We ran r²SCAN+rVV10 on monoclinic LiCaYMg$_{3}$N$_{4}$ in Pc, No. 7 and found that its rigidity modulus is 93 GPa and its modulus of elasticity in tension is 222 GPa. When Na26YNb7O32 in P1 is calculated with r2SCAN, the ρ$_{calc}$ is 3.77 g cm⁻³, the formation energy with respect to competing phases is 35 meV per atom and the E$_{coh}$ is 4.89 eV/atom. We ran DD-RSH-CAM with spin-orbit coupling on tetragonal Cu$_{2}$BeSiTe$_{4}$ in I$\bar{4}$, No. 82 and found that its calculated electronic band gap is 1.29 eV. We ran r2SCAN on an orthorhombic Ti$_{2}$GaN(010) slab in Cmcm, No. 63 and found that its surface energy per unit area is 1.33 J/m2. We ran r²SCAN+rVV10 on α-sodium disulphide and found that its formation energy is -1.02 eV/atom. Measurements on Na2S2 (P-62m) find a formation enthalpy of -397 kJ/mol (298 K). When a hexagonal magnesium monoxide(10$\bar{1}$2) slab in P6$_{3}$/mmc, No. 194 is calculated with r2SCAN, the surface energy per unit area is 2.08 J/m2. In the lab, MgO (Fm-3m) shows a mean surface energy of 1 J/m² (298 K, in vacuum). We ran r2SCAN on a tetragonal Sr$_{3}$Ge$_{2}$O$_{7}$(001) slab in I4/mmm, No. 139 and found that its E$_{vac}$ − E$_{VBM}$ is 3.79 eV. We ran r2SCAN on Ge7Si in R3m and found that its ε$_{∞}$ (r2SCAN) is 15.89. When an orthorhombic KAlOS(010) slab in Cmce, No. 64 is calculated with r2SCAN, the E$_{vac}$ − E$_{VBM}$ is 4.11 eV. When CoZnGe in P4/nmm is calculated with r2SCAN, the rigidity modulus is 60 GPa and the modulus of elasticity in tension is 156 GPa. When the (103) surface of PaRu2Ge2 in I4/mmm is calculated with RPBE, the RPBE-calculated nitrogen adsorption energy ΔE_N* is -0.62 eV. We ran PBEsol on hexagonal La$_{3}$Y$_{3}$IrGa$_{2}$ in P$\bar{6}$2m, No. 189 and found that its ρ$_{calc}$ is 7.02 g cm⁻³, its formation energy with respect to competing phases is 51 meV per atom and its D(E$_{F}$) is 0.60 per eV per atom. We ran HSE06 on Cs3TaO3(O2) in Pnma and found that its calculated electronic band gap is 5.37 eV. We ran r2SCAN on MgAl2GeN4 in P21 and found that its V/N is 11.0 A^3/atom. When orthorhombic Li$_{4}$Sr$_{4}$Sb$_{3}$As in Pmn2$_{1}$, No. 31 is calculated with r²SCAN+rVV10, the magnetic moment is 0.00 μB per atom. When rhombohedral MgSc$_{2}$HfSe$_{6}$ in R3, No. 146 is calculated with r2SCAN, the ρ$_{calc}$ is 5.28 g cm⁻³, the formation energy with respect to competing phases is 65 meV per atom and the E$_{coh}$ is 4.81 eV/atom.